| Compound | Space group | System | Method | Substitution energy [eV] |
|---|---|---|---|---|
| stannite Cu2CdGeSe4 | I-42m | Zn substituting for Cu, 1 in 8 | r²SCAN | -0.09 |
| GeSi7C7Sn | P3m1 | Al substituting for Si (site 4 of 7), 1 in 21 | PET-OMat-S (machine-learned potential) | -0.84 |